Computed values

We ran DFT (PBE) on Al4 B1 In1 N6 in Cm and found that its CBM effective mass is 0.34 m_0.
We ran PW91 on O4 Ti1 V1 in Pc (under biaxial strain of -3% in the (010) plane) and found that its net magnetization is 0.17 μB per atom.
When C2 Ge1 Si2 Sn1 in Cm (under biaxial strain of -0.75% in the (100) plane) is calculated with DFT (PBE), the cell parameter a is 11.52 Å, the unit cell dimension b is 3.459 Å, the lattice constant c is 5.063 Å, the crystallographic density D_x is 4.901 g/cm^3, the mean NN distance is 2.030 Å and the shortest center-to-vertex distance in the Si coordination polyhedron is 1.898 Å.
We ran DFT (PBEsol) on PbSiGe2 in Pmm2 (+6.75% shear strain between [100] and [001]) and found that its DOS within ~0.2 eV of E_F is 0.108 states/eV per atom, its energy difference ΔE with respect to the unstrained lattice is 14.46 meV atom⁻¹ and its τ is 2.587 GPa.
When hexagonal K3Sb (pressurized to 3 GPa) is calculated with HSE06 hybrid DFT, the theoretical direct gap E_g,dir is 1.319 eV. Measurements on K3Sb (hexagonal, P63/mmc) find a band gap of 1.1 eV (n-type photocathode).
When Al1 B4 Ga1 Mn4 in Cmmm is calculated with DFT (PBEsol), the DOS within ~0.2 eV of E_F is 0.568 states/eV per atom, the spin polarisation in the vicinity of the Fermi level is 27.23 % and the maximum spin magnetic moment on a single atom is 0.377 μB.
We ran PET-OMat-S (machine-learned potential) on Ac2 Ge1 Zn1 in Fm-3m and found that its formation enthalpy is -0.42 eV per atom.
We ran BLYP on NaZnP in P63mc and found that its bulk modulus B_0 is 32 GPa.